Simulation summary

O-vacancy defect near the interface of an amorphous SiO₂ film on amorphous InGaZnO₄ (model #2), 6.4 Å into the a-InGaZnO₄ from interface 2 by HISS (remark: one site in one model; shallow levels aren't counted; includes a wider rearrangement of the stack; a lower structure may be missing) → stable charge state q for any EF in the a-InGaZnO₄ gap 2 e